Q: What does HSE12s give for a NiB4(11-20) slab (R-3m, #166) (5.8 Å film)?
A: The electronic density of states near the Fermi level (within about 0.2 eV) is 0.071 states/eV per atom.

Task: estimate the HSEsol result for a hcp ruthenium metal(10-11) slab (P63/mmc, #194) (8.2 Å film).
Answer: electronic density of states near the Fermi level (within about 0.2 eV) 0.872 states/eV per atom